Computed values

Compound  Space group  Theory  Result
BaInF5  P21/c  r2SCAN+SOC  valence-band spin-splitting energy 0.00 meV; valence-band spin-splitting constant 0.00 eV Å; spin splitting of the conduction band 0.00 meV; k-linear conduction-band spin-splitting coefficient 0.00 eV Å
kononovite (NaMg(SO₄)F)  -  r2SCAN+SOC  valence-band spin-splitting energy 0.00 meV; valence-band spin-splitting constant 0.00 eV Å; spin splitting of the conduction band 0.00 meV; k-linear conduction-band spin-splitting coefficient 0.00 eV Å
cesium rubidium iridium bromide Cs₂RbIrBr₆  Fm-3m  r2SCAN+SOC  valence-band spin-splitting energy 0.00 meV; valence-band spin-splitting constant 0.00 eV Å; spin splitting of the conduction band 0.00 meV; k-linear conduction-band spin-splitting coefficient 0.00 eV Å
Rb5ScO4  Pmmn  r2SCAN+SOC  valence-band spin-splitting energy 0.00 meV; valence-band spin-splitting constant 0.00 eV Å; spin splitting of the conduction band 0.00 meV; k-linear conduction-band spin-splitting coefficient 0.00 eV Å
ordered K₀.₅Na₀.₅S  P-62m  r2SCAN+SOC  valence-band spin-splitting energy 0.00 meV; spin splitting of the conduction band 0.00 meV
gold indium selenide AuIn₅Se₈  P-42m  r2SCAN+SOC  valence-band spin-splitting energy 8 meV; valence-band spin-splitting constant 0.14 eV Å; spin splitting of the conduction band 3 meV; k-linear conduction-band spin-splitting coefficient 0.36 eV Å
C₁₀H₁₀Br₂CdN₂S₂  Fdd2  r2SCAN+SOC  valence-band spin-splitting energy 1 meV; spin splitting of the conduction band 0.00 meV
Na2TlAgF6  R3  r2SCAN+SOC  valence-band spin-splitting energy 12 meV; valence-band spin-splitting constant 0.08 eV Å; spin splitting of the conduction band 0.00 meV
sodium lithium zinc chloride NaLiZn₂Cl₆  C2/c  r2SCAN+SOC  valence-band spin-splitting energy 0.00 meV; valence-band spin-splitting constant 0.00 eV Å; spin splitting of the conduction band 0.00 meV; k-linear conduction-band spin-splitting coefficient 0.00 eV Å
La7Ta3W4O30  P-1  r2SCAN+SOC  valence-band spin-splitting energy 0.00 meV; valence-band spin-splitting constant 0.00 eV Å; spin splitting of the conduction band 0.00 meV; k-linear conduction-band spin-splitting coefficient 0.00 eV Å
In₃ICl₂  I4/mmm  r2SCAN+SOC  valence-band spin-splitting energy 0.00 meV; valence-band spin-splitting constant 0.00 eV Å; spin splitting of the conduction band 0.00 meV; k-linear conduction-band spin-splitting coefficient 0.00 eV Å
cerium thorium oxide Ce₂ThO₆  Immm  r2SCAN+SOC  valence-band spin-splitting energy 0.00 meV; valence-band spin-splitting constant 0.00 eV Å; spin splitting of the conduction band 0.00 meV; k-linear conduction-band spin-splitting coefficient 0.00 eV Å